Simulation summary

crystal, symmetry, method, theoretical bandgap [eV], measured
HfO3Zn, R3c, HSE06 hybrid DFT, 5.38, -
LuNaSe2, R-3m, BLYP+U, 2.09, -
BHfSTi, P63mc, HSEsol+SOC, 0.00, -
CrB-type yttrium monosilicide, Cmcm, r2SCAN+SOC, 0.00, "band gap 0 eV (metallic, no gap)"